formula  system  functional  remark  thermochemical threshold E_th(0 K) [eV]
gas-phase dissociative ionization e⁻ + TaCl4(NEt2) → TaCl4⁺ + NEt2 + 2 e⁻  -  ωB97M-V//ωB97X-D3(BJ)  not checked against measurements  10.46
electron-impact ion-pair formation from gas-phase FeO(OH) giving Fe(OH)⁺ and O⁻  -  PBE0-D3(BJ)//ωB97X-D3(BJ)  not checked against measurements; a ground state's spin is unsure  10.62
the gas-phase dissociative electron attachment e⁻ + Al(allyl) → Al⁻ + allyl  -  r2SCAN-D4//ωB97X-D3(BJ)  not checked against measurements  1.97
gas-phase dissociative ionization e⁻ + RuCpH(CO)2 → RuH(CO)2 + Cp⁺ + 2 e⁻  -  r2SCAN-D4//ωB97X-D3(BJ)  not checked against measurements  12.68
the gas-phase dissociative ionization e⁻ + TaH2Cl2 → TaH2Cl + Cl⁺ + 2 e⁻  -  PBE0-D3(BJ)//ωB97X-D3(BJ)  not checked against measurements  17.96
the gas-phase dissociative electron attachment e⁻ + SnH2F → SnHF⁻ + H  -  B2GP-PLYP-D3(BJ)//ωB97X-D3(BJ)  not checked against measurements  0.31
electron-impact ion-pair formation from gas-phase PF2Cl giving PFCl⁺ and F⁻  -  CCSD(T)//ωB97X-D3(BJ)  not checked against measurements  10.65
the gas-phase dissociative ionization e⁻ + GaMe2(NSi2H6) → GaMe(NSi2H6)⁺ + CH3 + 2 e⁻  -  B2GP-PLYP-D3(BJ)//ωB97X-D3(BJ)  not checked against measurements  9.38
gas-phase dissociative ionization e⁻ + MoCl2(PMe3) → MoCl2⁺ + PMe3 + 2 e⁻  -  r2SCAN-D4//ωB97X-D3(BJ)  not checked against measurements  10.32
gas-phase ion-pair formation e⁻ + Mn(MeCp)(CO)2 → Mn(MeCp)(CO)⁻ + CO⁺ + e⁻  -  B2GP-PLYP-D3(BJ)//ωB97X-D3(BJ)  not checked against measurements; a ground state's spin is unsure; spin-contaminated  15.30
ion-pair production in the gas phase (e + CF3OCF=CF2 → CF3OCCF2⁺ + F⁻ + e)  parent molecule: perfluoro(methyl vinyl ether)  PBE0-D3(BJ)//ωB97X-D3(BJ)  not checked against measurements  10.87
gas-phase EI fragmentation SnFI3 + e⁻ → [SnFI2]⁺ + I + 2e⁻  -  PBE0-D3(BJ)//ωB97X-D3(BJ)  not checked against measurements  10.52
gas-phase dissociative ionization e⁻ + TiMeF2 → TiMeF⁺ + F + 2 e⁻  -  r2SCAN-D4//ωB97X-D3(BJ)  not checked against measurements  13.73
SiFClI + Cl⁻ channel of DEA to gaseous SiFCl2I  -  PBE0-D3(BJ)//ωB97X-D3(BJ)  not checked against measurements  1.03
WO + Br⁻ channel of DEA to gaseous WOBr  -  CCSD(T)//ωB97X-D3(BJ)  not checked against measurements; some of this molecule's thresholds have a large triples correction; a ground state's spin is unsure  0.46
gas-phase dissociative electron attachment e⁻ + Ir(allyl)(CO)3 → Ir(allyl)(CO)2⁻ + CO  -  ωB97M-V//ωB97X-D3(BJ)  not checked against measurements  0.20
the gas-phase dissociative ionization e⁻ + W(CO)5 → W(CO)4 + CO⁺ + 2 e⁻  -  r2SCAN-D4//ωB97X-D3(BJ)  not checked against measurements  15.91
dissociative ionization of gaseous FSO3H into SO2(OH) + F⁺ + 2 e⁻ by electron impact  parent molecule: fluorosulfonic acid  B2GP-PLYP-D3(BJ)//ωB97X-D3(BJ)  not checked against measurements  21.79
gas-phase dissociative electron attachment e⁻ + Sn(tBu)(NMe2)2 → Sn(NMe2)2 + tBu⁻  -  r2SCAN-D4//ωB97X-D3(BJ)  not checked against measurements  0.70
gas-phase ion-pair formation e⁻ + Te(iPr)F → TeF⁻ + iPr⁺ + e⁻  -  r2SCAN-D4//ωB97X-D3(BJ)  not checked against measurements  7.31
gas-phase dissociative ionization e⁻ + InH(NEtMe) → InH⁺ + NEtMe + 2 e⁻  -  CCSD(T)//ωB97X-D3(BJ)  not checked against measurements  9.14
gas-phase EI fragmentation IrCl3(NH2) + e⁻ → [IrCl2(NH2)]⁺ + Cl + 2e⁻  -  B2GP-PLYP-D3(BJ)//ωB97X-D3(BJ)  not checked against measurements; spin-contaminated  10.71
the gas-phase dissociative ionization e⁻ + NCO → CO⁺ + N + 2 e⁻  parent molecule: the neutral radical of the isocyanato ligand  PBE0-D3(BJ)//ωB97X-D3(BJ)  not checked against measurements  16.84
the gas-phase dissociative electron attachment e⁻ + In(CF3)3 → In(CF3)2 + CF3⁻  -  B2GP-PLYP-D3(BJ)//ωB97X-D3(BJ)  not checked against measurements  0.72
electron-impact ion-pair formation from gas-phase SiH(NH2) giving Si(NH2)⁺ and H⁻  -  PBE0-D3(BJ)//ωB97X-D3(BJ)  not checked against measurements  9.42
the gas-phase dissociative electron attachment e⁻ + ZnCl(OH) → Zn(OH) + Cl⁻  -  r2SCAN-D4//ωB97X-D3(BJ)  not checked against measurements  0.88
gas-phase dissociative ionization e⁻ + ZnEtBr → ZnEt + Br⁺ + 2 e⁻  -  PBE0-D3(BJ)//ωB97X-D3(BJ)  not checked against measurements  15.79
MgF + Cl⁻ channel of DEA to gaseous MgFCl  -  B2GP-PLYP-D3(BJ)//ωB97X-D3(BJ)  not checked against measurements  1.15
gas-phase dissociative electron attachment e⁻ + BMe(NEt2) → BMe + NEt2⁻  -  PBE0-D3(BJ)//ωB97X-D3(BJ)  not checked against measurements  3.71
gas-phase dissociative ionization e⁻ + Ta(NEt)F3 → Ta(NEt)F2⁺ + F + 2 e⁻  -  ωB97M-V//ωB97X-D3(BJ)  not checked against measurements  14.45
electron-impact ion-pair formation from gas-phase CoOI2 giving CoI2⁺ and O⁻  -  r2SCAN-D4//ωB97X-D3(BJ)  not checked against measurements; a ground state's spin is unsure; an electronic state is unsure  9.86
gas-phase dissociative ionization e⁻ + AlH2(NMe2) → AlH2 + NMe2⁺ + 2 e⁻  -  B2GP-PLYP-D3(BJ)//ωB97X-D3(BJ)  not checked against measurements; a ground state's spin is unsure; the ion is taken intact, though it has a lower isomer  12.89